Computed values

Al0.67Sc0.33N:Zn,Hf (2.08 and 2.08 cat%, respectively), layered hexagonal structure with the layers fixed flat, zero pressure, one Al30Sc16HfZnN48 SQS
functional: r2SCAN+rVV10
average Bader charge per Al atom: 2.51 e
average Bader charge per Sc atom: 1.88 e
average Bader charge per Zn atom: 1.09 e
average Bader charge per Hf atom: 2.36 e
average Bader charge per N atom: -2.27 e

Zn/Hf co-doped rocksalt Al0.67Sc0.33N with 8.33% Zn and 8.33% Hf on the cation sites, zero pressure, one Al24Sc16Hf4Zn4N48 SQS
functional: r2SCAN+rVV10
average Bader charge per Al atom: 2.52 e
average Bader charge per Sc atom: 1.89 e
average Bader charge per Zn atom: 1.13 e
average Bader charge per Hf atom: 2.39 e
average Bader charge per N atom: -2.18 e